Computed values

crystal & system & theory & remark & result \\
\hline
B- and P-doped silica glass with B:P:Si = 3:2:14 (simulated as Si28B6P4O75) & reaction Si-O + HBr → Si-Br + H-O of one molecule with one Si-O bond, one 1.62 Å bond in a 137° Si–O–Si bridge, selected for low TS energy, attacked Si center bearing 4 O, leaving O shared by 2 Si, evaluated prior to the molecule's arrival & r²SCAN+rVV10 & the glass is a bond-switching model & net Bader charge of the silicon atom under attack 3.27 e; Bader charge on the leaving O atom -1.63 e \\
a-WO3 & one H2 molecule & transition-state theory on r²SCAN+rVV10 & not checked against measurements; a learned potential made the glass; its cells are open ones, with large voids; may be far too high, as there is hardly a barrier; uncertain by an order of magnitude or more; a real film may be far more permeable; in some cells a lower path may be missing, or the top is approximate, as no saddle converged & log10 permeability in mol/(m s Pa) at 25 °C (dilute-gas limit, median of 3 cells) -11.2; log10 permeability in mol/(m s Pa) at 200 °C (dilute-gas limit, median of 3 cells) -11.2; log10 permeability in mol/(m s Pa) at 400 °C (dilute-gas limit, median of 3 cells) -11.1 \\
In-Ga-Zn oxide (amorphous, 1:4:1 metal atomic ratio) & O atom (neighbours Ga at 1.90 Å (which has 4 O), Ga at 1.91 Å (3 O), In at 2.08 Å (4 O); 2.65 Å from the defect) at an O vacancy holding one H (charge 0; as H on metal; the missing O was bonded to 3 Ga; nearest metals Ga at 1.8 Å, Ga at 2.1 Å, Ga at 2.3 Å, Zn at 2.8 Å and Ga at 3.1 Å) & LAK on r²SCAN geometries & a learned potential made the glass; this form is never the stable one in HSE06 & local s spin magnetization inside the PAW sphere 0.007 electrons; p-electron spin moment of the atom within its PAW sphere 0.042 electrons \\
C replacing O, with added H, close to the interface of the a-SiO2/a-InGaZnO4 heterostructure, model no. 2 & in the amorphous InGaZnO4, 6.6 Å away from interface 1 & TASK & one site in one model; the glass itself may hold the carrier; the passivant doesn't stay bonded at the defect; includes a wider rearrangement of the stack; an unsure charge correction; its depth differs with its charge; the same calculation in HSE06 missed its lab check & Fermi level above the amorphous InGaZnO4 VBM at which charge states +7 and -1 have equal formation energy 1.65 eV \\